DFT results

| Formula | Space group | Theory | Result |
|---|---|---|---|
| NaAlF5 | #15 | r2SCAN shifted to the HSE06 gap | long-wavelength limit of the optical refractive index n_∞ 2.29; electronic dielectric constant 5.24; Δn (long-wavelength limit) 1.310; birefringence at a wavelength of 589 nm 1.128; threshold energy for direct absorption of 1 per micrometer 0.85 eV; computed absorption onset energy minus bandgap 0.14 eV |
| SrV4O9 | P4/n | r2SCAN+U shifted to the HSE06 gap | long-wavelength limit of the optical refractive index n_∞ 1.94; electronic dielectric constant 3.76; refractive index at a wavelength of 589 nm 1.98; Δn (long-wavelength limit) 0.250; birefringence at a wavelength of 589 nm 0.261; ν_d 33 |